Within r²SCAN, rhombohedral Ca4As2HBr [No. 160] (R3m order with 20% unlike pairs) is found to have a ΔE relative to the R-3m ordered structure (40% unlike pairs) of 130.3 meV atom⁻¹.

rhombohedral SrBi2S4 (strontium bismuth sulfide) [No. 160] (R3m order with 10% unlike pairs) was studied in optB86b-vdW (remark: doubtful: it includes the strain energy of another functional's geometry), where its ΔE relative to the R-3m ordered structure (40% unlike pairs) equals 102.9 meV atom⁻¹.